DFT results

Crystal; Space group; Functional; Polycrystalline transverse sound velocity [km s⁻¹]; Elastic Debye temperature θ_D [K]
Sc7Ga5Ge6O30; No. 1; PBEsol; 3.638; 530.5
ordered LaSe0.5S1.5; No. 7; MACE-MPA-0 (machine-learned potential); 2.627; 303.1
MgCdZn4P4; No. 12; PBEsol; 2.574; 331.2
LaRhGa4SiGe; No. 99; r2SCAN; 2.272; 286.4
Fr6Rb2Cu5Ag3; No. 69; PBEsol; 1.030; 101.7
MgZn4CdHg4Se4Te6; No. 1; PET-MAD-S 1.6+D3(BJ) (machine-learned potential); 1.648; 178.5
Zr4Rh4Sb3As; No. 215; r2SCAN; 2.858; 348.6
Co2Pt2NiRh2; No. 6; SevenNet-l3i5 (machine-learned potential); 2.327; 328.6
LuScMn2Ru2Si4; No. 21; PET-OMat-S (machine-learned potential); 3.161; 420.1
FePtPd6Ni8; Cmmm; EAM (force field); 2.145; 307.5
TiCuNi4; R3m; SevenNet-l3i5 (machine-learned potential); 3.073; 449.0
Fe5Pt2Pd2Ni; No. 99; r2SCAN; 2.524; 355.5